Q: What does RPBE//rev-vdW-DF2 give for the adsorbate reaction SiCH3* + H* ⟶ CH4* + Si* on the (110) surface of molybdenum (remark: only an estimate, as no saddle converged)?
A: The activation barrier from the separately adsorbed reactants is 1.88 eV.

Q: What does optB88-vdW//rev-vdW-DF2 give for the reaction Ru(EtCp)2* + O* → Ru(EtCp)* + cyclo[C(CH2CH3)(O)CHCHCHCH]* on Ru(0001) precovered with 5.0 O per nm² (1.59 nm² of surface per periodic cell) (remark: the same calculation in rev-vdW-DF2 missed its lab check on clean surfaces' barriers; DFT didn't follow the whole path)?
A: The activation barrier from the separately adsorbed reactants is 2.07 eV.